{"compound": "InGaSe2", "space_group": "R3m, #160", "method": "r2SCAN+D3(BJ)", "remark": "doubtful: it includes the strain energy of another functional's geometry", "formation energy [eV/atom]": -0.6}
{"compound": "Cu4InGe", "space_group": "P-6m2", "method": "DFT (PBE)", "formation energy [eV/atom]": 0.1}
{"compound": "CdZn3S4", "space_group": "P3m1, #156", "method": "LAK", "remark": "doubtful: it includes the strain energy of another functional's geometry", "formation energy [eV/atom]": -1.0}
{"compound": "Sn2GeTe3", "space_group": "P-3m1, #164", "method": "DFT (PBEsol)", "remark": "doubtful: it includes the strain energy of another functional's geometry", "formation energy [eV/atom]": -0.2}
{"compound": "B3AlN2P2", "space_group": "P3m1, #156", "method": "PET-OMat-S (machine-learned potential)", "formation energy [eV/atom]": -0.5}
{"compound": "HfTi2W3N6", "space_group": "P3m1, #156", "method": "RPBE", "formation energy [eV/atom]": -0.6}
{"compound": "SrCaNb2O6", "space_group": "Fm-3m, #225", "method": "rSCAN", "remark": "doubtful: it includes the strain energy of another functional's geometry", "formation energy [eV/atom]": -3.1}
{"compound": "Hf2ZrTi2N5", "space_group": "I4/mmm, #139", "method": "WC", "remark": "doubtful: it includes the strain energy of another functional's geometry", "formation energy [eV/atom]": -1.9}
{"compound": "corundum-type Ti2O3", "space_group": "R-3c", "method": "PBE+D2", "remark": "doubtful: it includes the strain energy of another functional's geometry", "formation energy [eV/atom]": -3.0, "observed": "formation enthalpy = -1520.9 kJ/mol (β, 298 K)"}
{"compound": "Pb4Bi2PN", "space_group": "Amm2, #38", "method": "DFT (PBEsol)", "formation energy [eV/atom]": 0.2}
{"compound": "W4Se3Te5", "space_group": "Pm", "method": "DFT-LDA", "remark": "doubtful: it includes the strain energy of another functional's geometry", "formation energy [eV/atom]": -0.2}
{"compound": "Zr2CSi", "space_group": "Pmmn, #59", "method": "DFT-LDA", "remark": "doubtful: it includes the strain energy of another functional's geometry", "formation energy [eV/atom]": -0.7}
{"compound": "Ge3Pb2C3", "space_group": "P3m1", "method": "DFT (PBE)", "formation energy [eV/atom]": 0.5}
{"compound": "Cd6SSe5", "space_group": "P2/m, #10", "method": "DFT (PBE)", "formation energy [eV/atom]": -0.5}
{"compound": "CdSn3O4", "space_group": "P4mm", "method": "DFT-LDA", "remark": "doubtful: it includes the strain energy of another functional's geometry", "formation energy [eV/atom]": -1.3}
{"compound": "NbMo3Se8", "space_group": "Pmm2, #25", "method": "PW91", "remark": "doubtful: it includes the strain energy of another functional's geometry", "formation energy [eV/atom]": -0.7}